Calculated properties

cerium plutonium arsenide CePuAs2 (P4/mmm, No. 123) by r²SCAN+rVV10 -> optical absorption per unit volume of a small spherical particle in water between 400 and 700 nm 13 μm²/μm³, optical absorption per unit volume of a small spherical particle in water between 700 and 1350 nm 4.9 μm²/μm³
Er-Cu-In compound Er2Cu2In (P4/mbm, No. 127) by DFT-r2SCAN -> optical absorption per unit volume of a small spherical particle in water between 400 and 700 nm 20 μm²/μm³, optical absorption per unit volume of a small spherical particle in water between 700 and 1350 nm 5.3 μm²/μm³